DFT results

HfTaS2Se2, sheet | PBEsol | work function 5.04 eV